RPBE//r2SCAN+rVV10 gives the reaction N(surface) + 3 HF(g) → 3 F(surface) + NH3(g) on originally bare AlN(10-10) in which 4.3 N per nm² were replaced by 3 F apiece (0.93 nm² slab cell) (remark: not checked against measurements; a rebuilt layer, which a real surface needn't reach) a mean ΔE_rxn from 3.2 nm⁻² up to this coverage of -3.72 eV.
r²SCAN gives a vacancy of B in h-BN (P63/mmc) (net spin 2 μB at charge -1 and 1 μB at charge -2) (remark: this method missed its lab check) an ε(-1/-2) − Ev of 3.41 eV and an Ec − ε(-1/-2) of 1.38 eV.
r²SCAN predicts that a Ga atom (bonded to 4 O; to 5 O without the defect; 2.05 Å from the defect) at an O vacancy (charge +2; the missing O was bonded to 2 Ga and 1 Zn; nearest metals Ga at 2.0 Å, Ga at 2.3 Å, Ga at 2.6 Å, Zn at 2.7 Å and In at 3.4 Å) in In-Ga-Zn oxide (amorphous, 1:4:1 metal atomic ratio) (remark: not checked against measurements; a learned potential made the glass; includes a lasting rearrangement of the glass; without the cell's charged background, about 0.2 eV higher per unit of positive charge; with the core hole its sign may differ) has a Ga 1s binding energy shift without final-state effects, relative to the Ga average in the defect-free film of 0.29 eV and a defect-induced initial-state shift in the Ga 1s binding energy of the same atom of 0.51 eV.
optB88-vdW//rev-vdW-DF2 gives Al(N(CH3)2)2 adsorbed on Al/Rh-terminated RhAl(110) precovered with 11.9 Al per nm² (slab cell with a surface area of 1.01 nm²) (remark: the same calculation in rev-vdW-DF2 missed its lab check on clean surfaces) a ΔE_form (ref. Al(s), CH₄(g), NH₃(g), H₂(g)) of 0.95 eV and a shift in adsorption energy vs. the clean surface (positive if weaker) of 0.38 eV.
r²SCAN gives a Sn substitutional on C in 3C-SiC (q = +3, 3 unpaired spins) a Sn displacement from the ideal lattice site of 0.00 angstrom.
r2SCAN on PBEsol geometries gives antimony atoms randomly occupying silicon lattice sites in cubic CoSi₂ (#225) (18% of Si sites, equivalent to 12.1 per 100 total lattice sites) an electronic density of states at the Fermi energy, N(EF) of 0.27 states/(eV atom).
HSE06 predicts that an O atom (bonded to 1 Si at 1.60 Å and 2 Hf at 2.09 to 2.23 Å; 0.1 Å into the amorphous HfO2 from the SiO2/HfO2 interface nearest the channel's lower face) in a stack of HfO₂/SiO₂/Si₀.₅Ge₀.₅(001) (channel strained to Si) (remark: one small model of the interface; the alloy is an ordered stand-in) has a ground-state intrinsic atomic orbital (IAO) charge on the oxygen atom of -0.86 e.
HISS gives Sn on Hf's site next to interstitial Li in monoclinic HfO2 (P21/c) (net spin 0 μB at charge +1 and 1 μB at charge 0) (remark: one charge is never the lowest (negative U); such values missed their lab check) a Franck–Condon energy EFC in final charge state +1, from the ground-state geometry of initial charge state 0 of 1.58 eV, a mean number of phonons emitted (Huang–Rhys factor) on relaxing in charge state +1 from the charge 0 geometry of 31, a ħω_eff, charge state q = +1, along the +1/0 configuration coordinate of 46 meV and a ħω_eff, charge state q = 0, along the +1/0 configuration coordinate of 41 meV.
rev-vdW-DF2 on r2SCAN+rVV10 geometries predicts that the reaction Sr-O + H2 → Sr-H + H-O of one molecule with one Sr-O bond in glassy SrTiO₃ (lowest obtained in a survey of bonds of the same type) (remark: the same calculation in r2SCAN+rVV10 missed its lab check on reaction energies; a learned potential made the glass; the search is unsure in glasses with a metal; reducing the cations instead may be far more favourable; the attacked bond doesn't fully break) has a reaction energy relative to the gas-phase molecule and the pristine glass (negative = exothermic) of 0.22 eV.
r²SCAN gives an O vacancy near the a-Al₂O₃/ZnO(11-20) interface (at a depth of 0.5 Å in the ZnO from interface 1, with 1 Al + 3 Zn as nearest neighbors) (remark: one site in one model; one charge is only metastable; the same calculation in HSE06 missed its lab check) an energy of the +2/+1 transition level relative to the valence-band edge of ZnO of 1.36 eV.
detailed balance with unit sticking on r2SCAN+rVV10//rev-vdW-DF2 predicts that POF3 adsorbed on Rh(100) (remark: the same calculation in rev-vdW-DF2 missed its lab check on binding energies) has a log10(kd/s⁻¹) for desorption at 200 °C of 5.8, a log10(kd/s⁻¹) for desorption at 300 °C of 7.7 and a log10(kd/s⁻¹) for desorption at 400 °C of 8.9.
r²SCAN predicts that an ordered alloy with Ge on 1 of 8 In sites in InP (F-43m) (neutral In7GeP8 cell of symmetry F-43m, in tension along [111], other stresses relaxed) has a lateral strain ε_lat normal to the plane containing the load axis and [1-10] at 1% longitudinal tensile strain of -0.3 %, a lateral strain ε_lat normal to the plane containing the load axis and [1-10] at 2.5% longitudinal tensile strain of -0.7 %, a lateral strain ε_lat normal to the plane containing the load axis and [1-10] at 5% longitudinal tensile strain of -1.3 %, a lateral strain ε_lat normal to the plane containing the load axis and [1-10] at 7.5% longitudinal tensile strain of -1.8 %, a lateral strain ε_lat normal to the plane containing the load axis and [1-10] at 10% longitudinal tensile strain of -2.2 % and a lateral strain ε_lat normal to the plane containing the load axis and [1-10] at 12.5% longitudinal tensile strain of -2.6 %.